MACE-MPA-0 (machine-learned potential) predicts that a (110) slab of orthorhombic Mn3Pt2Ni5 (Pmmm) (6.3 Å film) has a surface energy of 1.61 J/m².
DFT (PBEsol) gives a (11-20) slab of trigonal RbNiInCl6 (P312) (9.5 Å film) a surface energy of 0.22 J/m².
DFT (PBEsol) gives a (001) slab of triclinic SnZnO2 (P-1) (4.4 Å film) a surface energy of 0.32 J/m².
DFT (PBEsol) predicts that a (10-10) slab of trigonal CoAuCu4Sn6 (P-3m1) (3.5 Å film) has a surface energy of 0.89 J/m².
hybrid DFT (HSE06) gives a (110) slab of tetragonal Au4Al3 (I4/mmm) (7.3 Å film) (remark: doubtful: it includes the strain energy of another functional's geometry) a surface energy of 0.69 J/m².
DFT (PBEsol) gives a (100) slab of tetragonal ordered Hg0.75Zn0.25Se (I-42m) (12.0 Å film) a surface energy of 0.46 J/m².
hybrid DFT (HSE06) predicts that a (001) slab of orthorhombic IrIn2O6 (Pnnm) (17.4 Å film) (remark: doubtful: it includes the strain energy of another functional's geometry) has a surface energy of 1.44 J/m².
DFT (r2SCAN) gives a (11-20) slab of hexagonal LaPtPdIn (P-6m2) (11.5 Å film) a surface energy of 1.11 J/m².
HISS predicts that the (001) surface of Ti6CO2 (Pnnm) (8.9 Å film) (remark: doubtful: it includes the strain energy of another functional's geometry) has a surface energy of 2.08 J/m².
hybrid DFT (HSE06) predicts that a (11-20) slab of rhombohedral MgHf2C (R3m) (4.9 Å film) (remark: doubtful: it includes the strain energy of another functional's geometry) has a surface energy of 2.16 J/m².
DFT (r2SCAN) predicts that the (001) surface of Pb8Te (I4/mmm) (10.0 Å film) has a surface energy of 0.26 J/m².
DFT-LDA gives a (101) slab of tetragonal Hf4FeSi (P4/mcc) (6.1 Å film) (remark: doubtful: it includes the strain energy of another functional's geometry) a surface energy of 2.41 J/m².
r2SCAN+D4 predicts that the (11-20) surface of Ba4SSe3 (R-3m) (4.6 Å film) has a surface energy of 0.61 J/m².
hybrid DFT (HSE06) gives a (001) slab of orthorhombic Cu2InSn (Pmmn) (21.3 Å film) (remark: doubtful: it includes the strain energy of another functional's geometry) a surface energy of 0.83 J/m².
r2SCAN+D3(BJ) gives a (100) slab of tetragonal Cd3SnSe4 (I-42m) (9.4 Å film) (remark: doubtful: it includes the strain energy of another functional's geometry) a surface energy of 0.74 J/m².
PET-OMAD-S (machine-learned potential) gives a (100) slab of orthorhombic HfW2TiO8 (Imm2) (10.1 Å film) a surface energy of 1.05 J/m².
DFT (r2SCAN) predicts that the (110) surface of IrIn3 (Pnma) (5.5 Å film) has a surface energy of 0.89 J/m².
DFT (r2SCAN) gives a (110) slab of tetragonal LaY4Au5 (P4/mmm) (5.0 Å film) a surface energy of 1.00 J/m².
DFT (r2SCAN) gives a (110) slab of tetragonal Ti2TaSb (P4/mmm) (7.3 Å film) a surface energy of 1.54 J/m².
mBEEF gives a (10-10) slab of trigonal LaScPd2Ga2 (P-3m1) (7.7 Å film) (remark: doubtful: it includes the strain energy of another functional's geometry) a surface energy of 1.30 J/m².
r2SCAN+SOC gives a (100) slab of tetragonal SrRuP (P4/nmm) (10.0 Å film) a surface energy of 1.21 J/m².
MACE-MPA-0 (machine-learned potential) predicts that a (110) slab of tetragonal CaMgLa2 (P4mm) (10.4 Å film) has a surface energy of 0.60 J/m².
DFT (PBEsol) gives a (100) slab of tetragonal CoPdP (P4/nmm) (5.3 Å film) a surface energy of 1.93 J/m².
DFT (PBEsol) gives a (010) slab of monoclinic La3Au2As4 (C2/m) (8.4 Å film) a surface energy of 0.96 J/m².